DFT results

[HSE06 under pressure (with r²SCAN+rVV10's cells and pressures)] ordered K₂.₅Na₀.₅OBr in Amm2, orthorhombic: HSE06 gap's slope with the logarithm of the volume = -2.12 eV, least direct HSE06 gap's slope with the logarithm of the volume = -2.12 eV
[HSE06 under pressure (with r²SCAN+rVV10's cells and pressures)] CsRbSe in Pnma, orthorhombic: HSE06 gap's slope with the logarithm of the volume = -3.92 eV, least direct HSE06 gap's slope with the logarithm of the volume = -3.92 eV
[HSE06 under pressure (with r²SCAN's cells and pressures)] K4MgZnSn2 in Pmma: HSE06 gap's slope with the logarithm of the volume = -0.19 eV, least direct HSE06 gap's slope with the logarithm of the volume = -0.18 eV
[HSE06 under pressure (with r²SCAN's cells and pressures)] Na₂AgSbI₆ in R3, rhombohedral: HSE06 gap's slope with the logarithm of the volume = -0.69 eV
[HSE06, on r²SCAN's cells] Sr2SiSe4 in P21/m: HSE06 gap's slope with the logarithm of the volume = 0.00 eV, HSE06 gap's slope with pressure = -0.1 meV per GPa
[HSE06 under pressure (with r²SCAN+rVV10's cells and pressures)] cesium silver bismuth iodide (Cs₂AgBiI₆) in P3̄m1, trigonal: HSE06 gap's slope with the logarithm of the volume = 3.19 eV, least direct HSE06 gap's slope with the logarithm of the volume = 2.98 eV
[HSE06, on r²SCAN's cells] thallium pertechnetate (TlTcO₄) in I4₁/a, tetragonal: HSE06 gap's slope with the logarithm of the volume = 7.35 eV, HSE06 gap's slope with pressure = -290.6 meV per GPa
[HSE06 under pressure (with r²SCAN's cells and pressures)] TlMgI₃ in Pm3̄m, cubic: HSE06 gap's slope with the logarithm of the volume = -2.31 eV, least direct HSE06 gap's slope with the logarithm of the volume = -3.37 eV
[HSE06 under pressure (with r²SCAN+rVV10's cells and pressures)] ordered TlBr₀.₅Cl₀.₅ in R3̄m, rhombohedral: HSE06 gap's slope with the logarithm of the volume = 4.50 eV, least direct HSE06 gap's slope with the logarithm of the volume = 4.50 eV
[HSE06 under pressure (with r²SCAN's cells and pressures)] Cs2NaP7 in P1: HSE06 gap's slope with the logarithm of the volume = -0.75 eV, least direct HSE06 gap's slope with the logarithm of the volume = -0.08 eV
[HSE06, on r²SCAN+rVV10's cells] ordered KW₁.₅Mo₁.₅Te₃ in P6̄, hexagonal: HSE06 gap's slope with the logarithm of the volume = -0.03 eV, HSE06 gap's slope with pressure = 1.0 meV per GPa